We ran r²SCAN on TaMoZn4 (#216) and found that its electric field gradient Vzz at Ta is 0.00 ×10²¹ V/m², its electric field gradient Vzz at Mo is 0.00 ×10²¹ V/m², its electric field gradient Vzz at Zn is 2.94 ×10²¹ V/m², its zinc electric field gradient (EFG) asymmetry parameter is 0.00, its magnitude of e²qQ/h at the Zn site is 8.67 MHz and its highest-frequency Zn NQR line is 2.60 MHz.
When VAlB4 (#191) is calculated with r2SCAN + SOC, the orbital contribution to the V magnetic moment with spins oriented along the c axis is -0.007 Bohr magnetons and the V orbital magnetic moment (spin quantization axis along a) is -0.008 Bohr magnetons.
When InZrBr5 (C2/c) is calculated with r2SCAN+rVV10, the average Bader charge of In is 0.80 e, the average Bader charge of Zr is 2.24 e and the average Bader charge of Br is -0.61 e.
We ran r²SCAN on NdPmO2Se (#156) and found that its Pm–O nearest-neighbor distance is 2.35 angstrom, its Nd–O nearest-neighbor distance is 2.38 angstrom and its Pm–Se nearest-neighbor distance is 3.06 angstrom.
When BaSrBr2F2 (#99) is calculated with r2SCAN + SOC, the split-off energy Δso is 0.52 eV, the valence-band spin splitting Δv is 0.00 meV and the spin-splitting energy ΔE (CB) is 0.00 meV.
When K5Hf2F13 (#12) is calculated with r²SCAN, the electron effective mass me* at 17° from a is 0.63 m₀ and the effective mass of electrons in the plane perpendicular to that direction is 0.65 m₀.
When MnCoB (#62) is calculated with r²SCAN, the average Bader volume per Mn atom is 9.4 Å³, the average Bader volume per Co atom is 10.2 Å³ and the average Bader volume per B atom is 8.9 Å³.
When Zr2PTe2 (#166) is calculated with r2SCAN+rVV10, the volume-normalized absorption cross section of a small nanosphere in water (400–700 nm) is 10 μm²/μm³ and the volume-normalized absorption cross section of a small nanosphere in water (700–1350 nm) is 8.5 μm²/μm³.
When Ba2Pt3Zn (Pmm2) is calculated with r²SCAN, the B0 is 69 GPa.
When C9H20Cl2O4Ti (P-1) is calculated with r2SCAN + SOC, the valence-band spin splitting Δv is 0.00 meV, the spin-splitting coefficient αVB is 0.00 eV Å, the spin-splitting energy ΔE (CB) is 0.00 meV and the linear spin-splitting coefficient of the conduction band is 0.00 eV Å.
When SrSnSe2 (#31) is calculated with r2SCAN+rVV10, the average volume per atom is 29.1 Å3/atom.
When RbTl2MoCl8 (#10) is calculated with r2SCAN+U+rVV10, the E(VB) − E(VB−1) in the spin channel of the valence-band maximum is 0.27 eV.
When YSc3Se6 (P21/m) is calculated with r²SCAN, the energy separation ΔE to the next valence band is 0.33 eV.
We ran r²SCAN on MgPt6Sb (#225) and found that its reflectivity at 450 nm is 58 %, its reflectivity at 550 nm is 59 %, its reflectivity at 633 nm is 54 % and its reflectivity at 650 nm is 53 %.
We ran r²SCAN on Cu3Au-type Ni3Sn and found that its Ni 3d PDOS per atom integrated over occupied states is 8.9, its occupied Ni 3d band center relative to the Fermi level is -1.71 eV, its Sn 5s PDOS per atom integrated over occupied states is 1.5, its occupied Sn 5s band center relative to the Fermi level is -8.46 eV, its Sn 5p PDOS per atom integrated over occupied states is 2.9 and its occupied Sn 5p band center relative to the Fermi level is -4.50 eV.
We ran r²SCAN on K3TaF8 (#186) and found that its atomisation energy per atom including spin-orbit effects is 4.82 eV atom⁻¹.
When Ag3SeF8 (#21) is calculated with r²SCAN, the Ag 4d PDOS per atom integrated over occupied states is 9.7, the occupied Ag 4d band center relative to the Fermi level is -1.87 eV, the Se 4p PDOS per atom integrated over occupied states is 1.7, the occupied Se 4p band center relative to the Fermi level is -7.37 eV, the F 2p PDOS per atom integrated over occupied states is 5.5 and the occupied F 2p band center relative to the Fermi level is -4.36 eV.
We ran r²SCAN on Ti2Mn5AlB2 (P4/mbm) and found that its average volume per atom is 11.6 Å3/atom.
We ran r2SCAN+rVV10 on BaSrBi (#129) and found that its ratio of bulk to shear moduli (K/G) is 1.46, its longitudinal sound velocity is 2.98 km s⁻¹, its speed of sound (transverse waves) is 1.78 km s⁻¹, its mean acoustic wave velocity is 1.97 km s⁻¹, its TD is 169 K and its κ_min is 0.30 W m⁻¹ K⁻¹.
When SmCo2P2 (#139) is calculated with r²SCAN, the Im ε_inter at ħω = 0.5 eV is 24, the Im ε_inter at ħω = 0.75 eV is 20, the Im ε_inter at ħω = 1 eV is 18, the Im ε_inter at ħω = 1.25 eV is 27, the Im ε_inter at ħω = 1.5 eV is 22 and the Im ε_inter at ħω = 2 eV is 16.
When Ba6Au3Sn (P21/m) is calculated with r²SCAN, the plasma frequency is 1.32 eV, the RMS Fermi velocity is 2.05 ×10⁵ m/s, the ρ·λ is 62.2 ×10⁻¹⁶ Ω m², the minimum unscreened plasma frequency is 1.10 eV, the largest principal plasma frequency is 1.51 eV and the resistivity–mean free path product along the best axis is 51.2 ×10⁻¹⁶ Ω m².
We ran r²SCAN on AgAsOS (#4) and found that its rigidity modulus is 7.6 GPa, its Young's modulus E is 20.4 GPa, its Poisson's ratio is 0.34, its theoretical density is 4.63 g/cm³, its bulk modulus is 15.5 GPa and its universal anisotropy is 8.9.
When Tl2BaSn2Se4 (#12) is calculated with r2SCAN+rVV10, the electric field gradient Vzz at Sn is -9.90 ×10²¹ V/m² and the tin electric field gradient (EFG) asymmetry parameter is 0.01.
We ran r²SCAN on KZn(BH4)Cl2 (P21/m) and found that its band gap Eg neglecting spin-orbit coupling (r2SCAN) is 5.69 eV.